Calculated properties

With GGA-PBEsol, we obtain for Mg3Tl (space group Fm-3m) a ρ of 5.06 g/cm^3 and a density of states at the Fermi energy of 0.42 per eV per atom.